According to r²SCAN+rVV10, a free-standing (110) slab of tetragonal (P42/nmc) Hf0.5Zr0.5O2 with 6 cation layers (indexed on a 3.6 × 3.6 × 5.2 Å cell, Hf and Zr in alternate planes, with 2 NH3 taken up on each face per 26 Å² cell) (remark: not checked against measurements; the bare film is only metastable; it may have no barrier to the lower form; sensitive to the arrangement of H; only metastable) has an ionisation energy change ΔIE from the bare film (bulk band-edge reference, two-face average) of -2.60 eV.